DFT results

We ran r2SCAN+U, at the ground state's structure on Ba1 F7 Na1 Th1 (No. 11) and found that its estimated depth of Eu²⁺'s 5d level below the conduction band is 0.24 eV. We ran r2SCAN+U, at the ground state's structure on KAlF4 (P4/mbm) and found that its estimated depth of Eu²⁺'s 5d level below the conduction band is 1.38 eV.